HSE06 predicts that Ti7Te12 (P-1) has a theoretical band gap of 0.00 eV. HSE06 gives Rb2U2VS6 (C2/m) a theoretical band gap of 1.73 eV.